| compound | space group | system | theory | remark | result |
|---|---|---|---|---|---|
| triclinic barium manganese nitride (Ba₂MnN₃) | P-1, triclinic | - | PET-OMat-S (machine-learned potential) | - | polycrystalline shear modulus in the Voigt-Reuss-Hill approximation 29.44 GPa; aggregate Young's modulus Y (VRH) 77.42 GPa; Poisson's ratio ν_H in the Hill approximation 0.315; polycrystalline P-wave velocity 4.406 km/s; isotropic aggregate V_S 2.290 km/s; elastic Debye temperature θ_D 289.4 K |
| trigonal TiWAl₁₀ intermetallic | P312, trigonal | +0.5% biaxial strain parallel to (0001) | rVV10 | doubtful | max. atomic spin moment m_s 0.064 Bohr magnetons |